Task: estimate the HSE06 result for a lutetium dopant on a hafnium site neighboring a fluorine dopant on an oxygen site in monoclinic hafnia [P2_1/c] (charge -1, spin 1/2, on the O site with 3 Hf at a mean 2.08 Å, about C1 symmetry, nucleus: Lu with 6 O at 2.14 to 2.32 Å and 1 F at 2.23 Å, part of the defect, 4.22 Å from the atom with the most spin).
Answer: N↑ − N↓ in the atom's Voronoi cell 0.000 electrons

Q: What does TASK on r2SCAN geometries give for MgZnO2 (Pmc21) with Ce on 3.12% of the Zn sites (6.6×10²⁰ cm⁻³) (ordered alloy, periodic array of neutral dopants, at the undoped r2SCAN lattice, no spin-orbit coupling) (remark: not checked against measurements)?
A: The host-core-aligned shift of the valence band maximum (VBM) with doping is -0.018 eV, the spectral weight retained by the valence band edge is 94 %, the proportion of the VBM wavefunction residing on Ce is 0.0 %, the minority-minus-majority spin splitting of the valence band maximum (VBM) is 0.000 eV, the doping-induced conduction band edge shift (aligned at the host cores) is -0.036 eV and the CBM spectral weight is 89 %.

Task: estimate the HSE06+D3(BJ) result for the W_Hf defect near the amorphous HfO2/1L WSe2 interface (layer: amorphous HfO2, distance from interface 1: 3.4 Å, bonded atoms: 6 O) (remark: one site in one model; this method missed its lab check).
Answer: Hubbard U of the defect level, U_eff, with q = +1 as the middle charge state 0.67 eV, Hubbard U of the defect level, U_eff, with q = 0 as the middle charge state 0.79 eV and Hubbard U of the defect level, U_eff, with q = -1 as the middle charge state 0.56 eV

Q: What does PBEsol give for randomly distributed Ru_Cu substitutional defects in cubic copper (Cu) [Fm-3m] (defect-to-lattice-site ratio 12.0:100)?
A: The ρ is 9.71 g/cm³ and the volume dilatation referred to a perfect lattice of as many sites (uncertain by no less than 0.5 percentage points) is 3.3 %.